First-principles data

r2SCAN run on Hf5ZrON4 (#8) finished: calculated density = 12.56 g/cm3, crystal binding energy relative to isolated atoms = 7.26 eV atom⁻¹, D(E_F) = 0.335 per eV per atom
r²SCAN+rVV10 run on TiV2Mo (#71) finished: formation energy from the elements = -0.04 eV atom⁻¹
r2SCAN run on Ti2VC3 (#164) finished: calculated density = 5.22 g/cm3, formation energy ΔE_cp relative to the most competing phases = 15 meV per atom, crystal binding energy relative to isolated atoms = 6.98 eV atom⁻¹, D(E_F) = 0.35 per eV per atom
r²SCAN+rVV10 run on Rb5O2 (C2/c) finished: calculated density = 2.72 g/cm3, formation energy ΔE_cp relative to the most competing phases = 58 meV per atom, crystal binding energy relative to isolated atoms = 2.32 eV atom⁻¹, D(E_F) = 0.17 per eV per atom